PBEsol gives AuPdCa2 in Fm-3m an electron-phonon coupling constant λ of 0.320 and a 300 K electron mean free path of 11.38 nm. PBEsol predicts that PdPtZr2 in Cmmm (on the lattice of Ti2PtPd) has an electron-phonon coupling constant λ of 0.461 and a 300 K electron mean free path of 7.369 nm. r2SCAN predicts that Ga2NiCa in Cmcm has an electron-phonon coupling constant λ of 0.395 and a 300 K electron mean free path of 7.577 nm. r2SCAN predicts that V5In in Cmmm (on the lattice of V5Al) has an electron-phonon coupling constant λ of 0.507 and a 300 K electron mean free path of 3.050 nm.